Within HSE06+D3, C20H28O4 (P-1) is found to have a CBM effective mass of 1.09 m₀. Within r2SCAN+D3(BJ), C6H6O4 (#4) is found to have a CBM effective mass of 2.43 m₀. Within MS2, Pb2Zn3STe4 (#160) is found to have a CBM effective mass of 0.68 m₀. Within LDA, C2H6N4Se2 (P21/c) is found to have a CBM effective mass of 3.77 m₀. Sc2GeO5 (#15) (+2% strain along [010], no Poisson relaxation) was studied in r2SCAN+rVV10, where its CBM effective mass equals 0.77 m₀. Within r2SCAN, CsNaBi2Ti4O12 (#38) (-1.5% (001) biaxial strain, out-of-plane dimension fixed) is found to have a CBM effective mass of 0.54 m₀. Within PBEsol, Cs2NaCoC6N6 (#225) (remark: doubtful) is found to have a CBM effective mass of 6.16 m₀. Within PBEsol, K3RbCdP2 (R3m) is found to have a CBM effective mass of 0.27 m₀. Ba4YAsO8 (#65) was studied in PBEsol (remark: doubtful), where its CBM effective mass equals 0.54 m₀. As2S2Se (R3m) was studied in LAK, where its CBM effective mass equals 0.19 m₀. yttrium scandium indium nitride (Y3Sc2In2N7) (#139) was studied in r2SCAN, where its CBM effective mass equals 0.27 m₀. Hf2ZrGeO8 (#111) was studied in PBEsol, where its CBM effective mass equals 1.43 m₀. CsHI2 (I4/mcm) (-1.5% uniaxial strain along [100]) was studied in LDA, where its CBM effective mass equals 0.70 m₀. Sb4TeSe3Cl4 (#156) (-1.6% (0001) biaxial strain) was studied in LDA, where its CBM effective mass equals 0.19 m₀. Within r2SCAN, magnesium pyrovanadate (#2) (+1% strain along [010], no Poisson relaxation) (remark: doubtful) is found to have a CBM effective mass of 5.72 m₀. calcium cadmium telluride (Ca2CdTe3) (#71) was studied in WC, where its CBM effective mass equals 0.73 m₀. C9H10P2 (#4) was studied in GLLB-SC (remark: doubtful), where its CBM effective mass equals 4.92 m₀. Within PBEsol, beta-dialuminium titanium pentaoxide (-1.2% (001) biaxial strain) is found to have a CBM effective mass of 2.30 m₀. Within rVV10, C4H2N4S4 (#15) (6 GPa) (remark: doubtful: two programs disagree under rVV10) is found to have a CBM effective mass of 1.95 m₀. GaAl6BN8 (#156) (keeping the InAl6BN8 lattice) was studied in rev-vdW-DF2, where its CBM effective mass equals 0.32 m₀. Within rev-vdW-DF2, CH3Cl (#14) (remark: doubtful: the cells may differ in a second way, such as a distortion that only some of them made, so their differences needn't come from the stated change) is found to have a CBM effective mass of 1.66 m₀. Within r2SCAN, potassium iron oxide (K6Fe2O5) (#8) (-0.8% uniaxial deformation along [001]) is found to have a CBM effective mass of 0.93 m₀. Within r2SCAN, CsSrCO3F (#187) (-1% (11-20) biaxial strain) is found to have a CBM effective mass of 0.53 m₀. indium aluminum phosphide (In2AlP3) (#44) (keeping the In2AlAs3 lattice) was studied in mBJ, where its CBM effective mass equals 0.13 m₀. Within HSE06, calcium tin telluride (CaSn2Te3) (#164) (-2% (0001) biaxial strain) is found to have a CBM effective mass of 0.17 m₀. Within rVV10, C5H10N2O2 (#15) is found to have a CBM effective mass of 1.31 m₀. C2H8ClN5O (#2) was studied in LDA (remark: doubtful), where its CBM effective mass equals 5.85 m₀. Within HSE06+D3, bcc argon is found to have a CBM effective mass of 0.61 m₀. When Ar (solid, Fm-3m) is measured, the electron mass is 0.45 m_e (from Wannier series of methyl iodide impurity, impurity absorption spectra). Within r2SCAN, Sn7S5SeTe (#160) (remark: doubtful: the gap is so narrow that the bands may be inverted) is found to have a CBM effective mass of 0.15 m₀. Mo4SSe3Te4 (#8) (+2.4% [010]/[100] shear strain) was studied in LDA, where its CBM effective mass equals 0.56 m₀. krypton (#194) (+2% uniaxial deformation along [1-100]) was studied in LDA, where its CBM effective mass equals 0.40 m₀. As measured, unstrained Kr (solid, Fm-3m) has an electron mass of 0.5 m_e (from Wannier series of methyl iodide impurity, impurity absorption spectra). elemental selenium (#15) (+0.5% (001) biaxial strain) was studied in r2SCAN+D3(BJ), where its CBM effective mass equals 0.77 m₀.